Q: What does r2SCAN give for tetragonal Ti4WRu3 in P4/mmm, tetragonal?
A: The calculated band gap with spin-orbit coupling is 0.00 eV.